Computed values

r2SCAN run on Ba3NTe (space group Imma) finished: bulk modulus B0 = 22 GPa